Calculations on Mg2Pd2Y (space group I4/mmm, No. 139) with DFT-HSE06 yield a B_0 of 77 GPa.

Calculations on AlGe3C3N (space group Pm) with DFT-PBEsol yield a B_0 of 186 GPa.

With DFT-PBEsol, we obtain for CZnZr2 (space group R-3m, No. 166) a B_0 of 120 GPa.

Calculations on GeSi3Zr8 (space group P422, No. 89) with DFT-PBEsol yield a B_0 of 133 GPa.

Calculations on Pt2RuSc3 (space group P4/mmm, No. 123) with PET-OMat-S (machine-learned potential) yield a B_0 of 137 GPa.

With DFT-PBEsol, we obtain for CuGaIrMg (space group F-43m, No. 216) a B_0 of 151 GPa.

Calculations on SrCdZn (space group P4/nmm) with PET-OMat-S (machine-learned potential) (remark: doubtful: it relaxed to a cell whose proportions differ from the given one's by over 8%) yield a B_0 of 31 GPa.

With MACE-MPA-0 (machine-learned potential), we obtain for Hf2PdPt (space group Cmmm, No. 65) a B_0 of 154 GPa.